Calculated properties

am-InGaZnO₄, O atom (bonded to 2 In and 2 Zn; 3.37 Å from the defect) at an O vacancy (charge +2; the missing O was bonded to 2 In, 1 Ga and 1 Zn; nearest metals In at 2.3 Å, In at 2.3 Å, Zn at 2.5 Å, Ga at 2.9 Å and Ga at 3.2 Å) by DFT (r2SCAN) (remark: such values missed their lab check; a learned potential made the glass) -> quadrupole coupling C_Q of ¹⁷O 3.29 MHz, field-gradient asymmetry η 0.65